Calculated properties

At the MS-PBEl level, orthorhombic In4B4P2Sb5As in Fmm2, orthorhombic (remark: doubtful: it includes the strain energy of another functional's geometry) shows an energy of mixing from In2B2PSb3 and In2B2PAs3 in the P-4m2 structure of 0.640 meV/atom.
According to r²SCAN, neutral Vac(C) (next to 6 V) in rhombohedral VTiCN in R3m, rhombohedral (cell size N_atoms = 32) has a mean outward shift of the defect site's first shell of neighbours of 0.122 Å and a largest shift of a host atom of 0.143 Å.
At the r²SCAN level, Mn(Fe) in cubic V6FeIr in Pm-3, cubic (1 in every 4 substituted) shows a substitution energy of 0.00 eV.
At the HSE06 level, Se substituting for Bi in Rb2KAu3Bi2 in R-3m (1 in 8) shows a calculated widest gap near the Fermi level of 0.979 eV and a calculated gap between filled and empty levels of 0.000 eV.
According to r²SCAN, Sn(Ga) (site 2 of 3) in monoclinic InGa5Sb6 in P2, monoclinic (1 in every 10 substituted) has a lattice constant a of 6.277 Å, a lattice constant b of 6.287 Å, a lattice constant c of 9.851 Å, a mean distance from the doped site to its 4 nearest neighbours of 2.847 Å and a change in volume per atom of 3.222 %.
According to LDA, La3Zn8GaIn3 in P1 (close pair) (remark: doubtful: it includes the strain energy of another functional's geometry) has an interaction energy of the pair (negative for attraction) of 0.062 eV.
According to PBEsol+DMFT, Ta substituting for Zr in Mg2ZrNi9 in R-3m (1 in 4) has a largest lasting moment of a d shell in the paramagnet of 0.145 μB and a largest instantaneous moment of a d shell of 1.015 μB.
According to r²SCAN, the (010) facet of orthorhombic LaAsS in Pnma, orthorhombic (9.8 Å thick film) has a calculated band gap of 0.00 eV.
According to r²SCAN, the (100) facet of tetragonal Rb2CuAuCl2Br4 in I4/mmm, tetragonal (14.8 Å thick film) has a mean distance to the nearest neighbour of 2.615 Å, a distance between the film's outermost nuclei of 14.71 Å and a shortest distance between two atoms of 2.128 Å.
At the r²SCAN+D3(BJ) level, the (11-20) facet of rhombohedral Sc5C in R-3m, rhombohedral (9.8 Å thick film) shows a calculated band gap of 0.00 eV.
According to r²SCAN, monoclinic BaSiS3 in C2/m, monoclinic has an onset of strong absorption (10 per μm) of 3.946 eV, a reflectance at 589 nm of 16.27 %, a refractive index at 589 nm of 2.352, an extinction coefficient at 589 nm of 0.000, a refractive index at 193 nm of 2.631 and an extinction coefficient at 193 nm of 1.345.
At the r²SCAN level, trigonal SrOs2O6 in P-31m, trigonal shows a formation energy of -1.60 eV/atom.
At the HSE06+D3(BJ) level, neutral Se(Te) (site 1 of 2) in monoclinic Pt3SSe3Te2 in Cm, monoclinic (pure-element reservoirs, 27-atom supercell) (remark: doubtful: it includes the strain energy of another functional's geometry) shows a formation energy of 0.19 eV.
At the r²SCAN level, monoclinic Ni6AuZn5 in P2/m, monoclinic shows a volume of 12.0 Å³/atom.
Experiment gives TlBr (Pm-3m) a formation enthalpy of -173.2 kJ/mol (298.15 K). At the HSE06 level, orthorhombic TlBr (remark: doubtful: it includes the strain energy of another functional's geometry) shows a formation energy of -0.95 eV/atom.
According to GGA-PBEsol, Sn(V) in tetragonal TiV2Pt9 in P4/mmm, tetragonal (1 in every 8 substituted) has a density of states within about 0.4 eV of the Fermi level of 0.847 states/eV per atom, a spin polarisation near the Fermi level of 54.62 %, a net spin moment of the cell of 9.415 μB and a largest spin moment on one atom of 1.584 μB.
At the r²SCAN level, Be(Si) in tetragonal Ta2Si in I4/mcm, tetragonal (with 25% beryllium) shows a density of states within about 0.4 eV of the Fermi level of 0.465 states/eV per atom.
At the SOGGA level, the (100) facet of tetragonal CaRh2GaSi in P4/nmm, tetragonal (4.1 Å thick film) shows a density of states within about 0.2 eV of the Fermi level of 0.660 states/eV per atom.
According to r²SCAN, tetragonal SmScSi in I4/mmm, tetragonal has a density of states within about 0.2 eV of the Fermi level of 1.571 states/eV per atom, a spin polarisation near the Fermi level of 87.18 % and a largest spin moment on one atom of 5.680 μB.
According to HSE06, the (010) surface of CsRbPdSe2 in Imm2 (7.6 Å film) has a calculated smallest direct gap of 2.239 eV.
At the HSE06 level, hexagonal Ti6SnGePt in P-6, hexagonal shows a formation energy of -0.58 eV/atom.
At the HSE12+SOC level, the (010) facet of orthorhombic Ti2NbB4 in Immm, orthorhombic (8.1 Å thick film) shows a calculated band gap of 0.00 eV.
At the MVS level, tetragonal Pd2InAl in P4/mmm, tetragonal (remark: doubtful) shows a mean Fermi velocity of 8.599 10⁵ m/s.
At the MS2 level, Zn(Ge) in trigonal Zr3PdAl3Ge2 in P31m, trigonal (1 in every 6 substituted) shows a density of states within about 0.4 eV of the Fermi level of 0.627 states/eV per atom.
According to GGA-PBEsol, monoclinic La6Sb5Se in C2/m, monoclinic (remark: doubtful) has a density of states within about 0.4 eV of the Fermi level of 0.261 states/eV per atom.
According to rev-vdW-DF2, the (110) facet of tetragonal TiTa4Nb5 in P4/mmm, tetragonal (9.3 Å thick film) has a calculated band gap of 0.00 eV.
According to optB86b-vdW, the (100) facet of tetragonal AgBGeO4 in I-4, tetragonal (9.7 Å thick film) has a calculated smallest direct gap of 1.981 eV.
At the HSE12s level, Ti3CN2 in P4/nmm shows a calculated band gap of 0.00 eV.
At the GGA-PBEsol level, monoclinic Fr3Y2LuS6 in C2/m, monoclinic shows a static dielectric constant of 13.6.
According to HISS, the (100) facet of tetragonal Mg2Au2Ag in P4/mbm, tetragonal (11.2 Å thick film) has a density of states within about 0.2 eV of the Fermi level of 0.328 states/eV per atom.
At the rev-vdW-DF2 level, Ni(Nb) in 1T-NbS2 in P-3m1, trigonal (1 in every 9 substituted) (remark: doubtful: it includes the strain energy of another functional's geometry) shows a substitution energy of 2.92 eV.
At the LDA level, rhombohedral NiAg2Al5 in R3m, rhombohedral shows a calculated band gap of 0.00 eV.